Calculated properties

At the DFT (PBEsol) level, Na2RaSnSe4 (space group I-42m) shows an effective mass of electrons of 0.22 m0.
At the SevenNet-0 (machine-learned potential) level, the (001) face of Pd3AuZn (space group C2/c, #15) (9.0 Å film) shows a surface energy of 1.12 J m⁻².
According to DFT (PBEsol), the (11-20) surface of RbScGeBr6 (space group P312) (7.0 Å film) has a VBM depth below vacuum of 6.55 eV.
According to PET-OMAD-S (machine-learned potential), ordered In0.5Ga2.5AlNP3 (space group Cm, #8) has a G_VRH of 41.64 GPa, a polycrystalline Young's modulus (Hill) of 107.9 GPa, a maximum phonon frequency at Γ (simulation cell) of 579.1 cm-1, a mixing energy relative to Ga3AlNP3 and In3AlNP3 in the R3m structure of 22.43 meV atom⁻¹, a polycrystalline Poisson's ratio ν (Hill average) of 0.296 and an empirical-model Hv of 6.287 GPa.
At the DFT (r2SCAN) level, D019 WIr3 shows a DOS within ~0.4 eV of EF of 0.537 states/eV per atom.
According to DFT (PBEsol), the (010) face of scrutinyite (PbO2) (5.9 Å film) has a CBM depth below vacuum of 6.91 eV.
According to vdW-DF3-opt1, the (100) face of HfPd2Cu (space group I4/mmm, #139) (9.8 Å film) has a DOS within ~0.2 eV of EF of 0.713 states/eV per atom.
At the N12 level, the (101) surface of Th2Ge (space group I4/mcm) (11.6 Å film) shows a DOS within ~0.2 eV of EF of 1.147 states/eV per atom.
At the LAK level, a silver atom occupying a germanium lattice site (site 2 of 2) in ScGe2BiSe5 (space group P3m1, #156) (1 in 8) shows a DOS within ~0.4 eV of EF of 0.118 states/eV per atom.
At the hybrid DFT (HSE06) level, a neutral aluminum vacancy defect in CdAl2Te4 (space group P-42m, #111) (28-atom cell, from the pure elements) (remark: doubtful: it includes the strain energy of another functional's geometry) shows an E_f of 3.25 eV.
According to HISS, a freestanding sheet of MnCr2O8 (space group P-3, #147) (1 layer) has an effective mass of electrons of 3.57 m0.
According to mTASK, KRbU2O6 (space group Fm-3m) has an effective mass of electrons of 1.23 m0.
At the DFT (r2SCAN) level, Ru10Pd2Ga11Pb (space group P1, #1) shows a cell parameter a of 7.426 Å, a unit cell dimension b of 7.426 Å and a c of 7.447 Å.
According to hybrid DFT (HSE06), the (110) surface of Sr3Cu4Al2 (space group C2/m) (16.0 Å film) (remark: doubtful: it includes the strain energy of another functional's geometry) has a surface energy of 0.92 J m⁻².
According to DFT (PBEsol), RuCo2Ni3Al6 (space group P2/m) has a bulk modulus B of 185 GPa.
At the SevenNet-0 (machine-learned potential) level, ordered Li2TlAlSe1.5S2.5 (space group P1, #1) shows an atomic volume of 23.7 Å^3/atom.
According to hybrid DFT (HSE06), the (001) face of MnGaSn (space group I4/mmm, #139) (6.1 Å film) has a DOS within ~0.2 eV of EF of 0.352 states/eV per atom, a spin polarization near the Fermi level of 6.62 % and a maximum local spin moment of 4.029 Bohr magnetons.
At the HISS level, a freestanding sheet of Ge6SnSe8 (space group R-3, #148) (2 layers) shows a calculated VBM–CBM gap of 1.24 eV.
At the DFT (PBEsol) level, a neutral Y vacancy (next to 2 Pt and 2 Se) in Y7Pt2Se2 (space group Imm2) (33-atom cell) shows a DOS within ~0.4 eV of EF of 0.847 states/eV per atom.
At the SevenNet-l3i5 (machine-learned potential) level, MnFe2Co (space group P-6m2, #187) shows a lowest zone-centre optic mode frequency (negative when imaginary) of -93.10 cm-1.
According to DFT (PBEsol), Cu8Sb (space group I4/mmm, #139) has a calculated VBM–CBM gap of 0.00 eV.
According to MACE-MPA-0 (machine-learned potential), Sc4Pt2CuZn (space group R-3m) has a formation energy per atom of -0.82 eV per atom.
According to hybrid DFT (HSE06), AgCdInSe3 (space group Cm, #8) has a cell parameter a of 14.33 Å, a unit cell dimension b of 4.295 Å, a c of 6.174 Å, a density of 5.541 g/cm^3, an average nearest-neighbour interatomic distance of 2.603 Å and an angle between the a and c axes of the conventional cell of 115.5 °.
According to OFR2, Y4BiTe3 (space group Cmmm) has a DOS within ~0.4 eV of EF of 0.519 states/eV per atom.
According to DFT (r2SCAN), the (001) face of Au6Ag5In (space group Immm, #71) (12.2 Å film) has an average nearest-neighbour interatomic distance of 2.872 Å, a geometric slab thickness excluding atomic radii of 10.48 Å and a min. internuclear distance of 2.832 Å.
At the r2SCAN+D4 level, a neutral Al vacancy (site 2 of 4) in In3GaAl4N8 (space group P3m1) (48-atom cell) (remark: doubtful: the moment doesn't fit the electron count, so bands are partly filled on this k-mesh) shows a M_tot per cell of 2.83 Bohr magnetons and a maximum local spin moment of 0.603 Bohr magnetons.
According to HISS, a vanadium atom occupying a molybdenum lattice site (next to 4 S and 2 Te) in a sheet of ordered MoS1.5Te0.5 (1 in 12) (remark: doubtful) has a calculated width of the largest electronic gap close to EF of 0.874 eV and a calculated energy of the lowest unoccupied state relative to the highest occupied state of 0.874 eV.
According to DFT (r2SCAN), the (110) surface of Co2Pt (space group I4/mmm) (3.7 Å film) has a surface energy of 2.14 J m⁻².
At the HSEsol level, a slab model of the (100) surface of Ti2Pt2In (about 7 Å thick (on the ordered crystal's own axes), with Pd for the outermost Pt) shows a DOS within ~0.2 eV of EF of 0.647 states/eV per atom.
At the r2SCAN+rVV10+SOC level, the (110) face of Ta4Rh5In (space group P4/mmm, #123) (4.1 Å film) shows a DOS within ~0.2 eV of EF of 0.761 states/eV per atom.
At the DFT (PBEsol) level, the (100) surface of Zr2Rh2In (space group P4/mbm) (3.7 Å film) shows a workfunction of 3.65 eV.
According to DFT (r2SCAN), a mercury atom occupying a silver lattice site in AgCu2PS4 (space group Pmn2_1, #31) (1 in 4) has a calculated width of the largest electronic gap close to EF of 0.691 eV and a calculated energy of the lowest unoccupied state relative to the highest occupied state of 0.000 eV.